| Compound | Space group | System | Functional | Remark | Total magnetic moment per cell [μB] | Largest atomic spin magnetic moment [μB] |
|---|---|---|---|---|---|---|
| zincblende HgSe | No. 216 | point defect Co_Hg, 3.7% Co | DFT-r2SCAN | doubtful: the moment doesn't fit the electron count, so bands are partly filled on this k-mesh | 2.75 | 2.407 |